hybrid DFT (HSE06) run on LaMnSiN in P4/nmm, spins ferromagnetic finished: magnetic moment = 0.7 μB per atom